AlNiCo2 (I-4m2), neutral Ni on the Co site (site 2 of 2), 32-atom supercell, referenced to the pure elements / DFT-PBEsol / formation energy: -0.2 eV
Ga4N2PSb (Pmm2), neutral Ga on the Sb site, 32-atom supercell, referenced to the pure elements / DFT-PBEsol / formation energy: -1.4 eV
K2CaSnO4 (P2/m), neutral K vacancy (site 1 of 2), 32-atom cell, from the pure elements / PET-OMat-S+D3(BJ) (machine-learned potential) / formation energy: 2.9 eV
OsPbBaO6 (P312), neutral Xe in an interstitial position, 27-atom supercell, referenced to the pure elements / PET-OMat-S (machine-learned potential) / formation energy: 2.4 eV
SnCdCu2S3Se (Cm), neutral Se vacancy, 32-atom supercell, referenced to the pure elements / r2SCAN+rVV10 (remark: doubtful: it includes the strain energy of another functional's geometry) / formation energy: 1.9 eV
In3Au4Sb (I4/mmm), neutral Au vacancy (next to 4 In and 2 Sb), 32-atom supercell, referenced to the pure elements / DFT-HSE06 (remark: doubtful: it includes the strain energy of another functional's geometry) / formation energy: 0.3 eV
Ag2PdF6 (P-31m), neutral Pd on the Ag site, 27-atom supercell, referenced to the pure elements / DFT-PBEsol / formation energy: 1.1 eV
Sn3Ge3Si (Imm2), neutral Si self-interstitial, 28-atom supercell, referenced to the pure elements / r2SCAN+SOC (remark: doubtful: it includes the strain energy of another functional's geometry) / formation energy: 2.6 eV
Zn2Mg9Sr3 (Immm), neutral Mg on the Zn site, 42-atom supercell, referenced to the pure elements / vdW-DF3-opt1 (remark: doubtful: it includes the strain energy of another functional's geometry) / formation energy: 0.2 eV
Zn5CdO6 (C222), neutral O vacancy (next to 1 Cd and 3 Zn), 24-atom supercell, referenced to the pure elements / DFT-PBEsol / formation energy: 3.2 eV
TaZrHf2S8 (P2/m), neutral S vacancy (site 4 of 4), 24-atom supercell, referenced to the pure elements / MACE-MPA-0 (machine-learned potential) (remark: doubtful: it includes the strain energy of another functional's geometry) / formation energy: 2.8 eV
NbScGe (I4/mmm), neutral Sc vacancy, 30-atom supercell, referenced to the pure elements / BEEF-vdW (remark: doubtful: it includes the strain energy of another functional's geometry) / formation energy: 3.1 eV